Simulation summary

Compound  Space group  Case  Functional  Result
K4 Sb2 Zn1  R-3m  +2% biaxial strain in the (10-10) plane  r2SCAN+D4  energy relative to the unstrained cell 3.349 meV/atom; mean in-plane stress, positive in tension 0.614 GPa
Ruddlesden-Popper Sr2TiO4  -  +2.4% shear strain between [110] and [001]  r2SCAN+D3(BJ)-ATM  energy relative to the unstrained cell 1.774 meV/atom; shear stress 1.757 GPa
ZrMo2SiC4  P3m1  +1% biaxial strain in the (10-10) plane  PET-OMat-S (machine-learned potential)  energy relative to the unstrained cell 2.058 meV/atom; mean in-plane stress, positive in tension 2.564 GPa
zinc-blende CdSe  F-43m  -3% biaxial strain in the (111) plane  GGA-PBEsol  energy relative to the unstrained cell 14.29 meV/atom; mean in-plane stress, positive in tension -2.646 GPa
Cu6 S4 Se4 Sn1 W1  Imm2  +0.8% biaxial strain in the (010) plane  PET-OMat-S (machine-learned potential)  energy relative to the unstrained cell 0.756 meV/atom; mean in-plane stress, positive in tension 0.692 GPa
stannite-type Cu2HgGeS4  -  +3.38% shear strain between [001] and [110]  MACE-MPA-0+D3(BJ) (machine-learned potential)  energy relative to the unstrained cell 1.999 meV/atom; shear stress 0.973 GPa
zinc-blende GaSb  -  +2.4% biaxial strain in the (111) plane, other dimensions held  PET-OMat-S (machine-learned potential)  energy relative to the unstrained cell 11.22 meV/atom; mean in-plane stress, positive in tension 2.299 GPa
O6 Pt1 Sr1 Te1  P312  -4.5% biaxial strain in the (0001) plane  LDA  energy relative to the unstrained cell 50.51 meV/atom; mean in-plane stress, positive in tension -13.25 GPa
NiAs-type SnCu  P63/mmc  +1.2% biaxial strain in the (10-10) plane  HSE03  energy relative to the unstrained cell 2.259 meV/atom; mean in-plane stress, positive in tension 1.409 GPa
Ag1 S1 Sc1 Se1  Cm  -3% biaxial strain in the (010) plane  r²SCAN  energy relative to the unstrained cell 14.93 meV/atom; mean in-plane stress, positive in tension -3.857 GPa
Hg4 S3 Se3 Zn2  P3m1  -2.25% biaxial strain in the (0001) plane, other dimensions held  Stillinger-Weber (force field)  energy relative to the unstrained cell 12.18 meV/atom; mean in-plane stress, positive in tension -3.576 GPa
ordered Si0.5Ge0.125Sn0.375  P2  +1.2% uniaxial strain along [001]  HSE12s  energy relative to the unstrained cell 1.043 meV/atom; uniaxial stress, positive in tension 1.101 GPa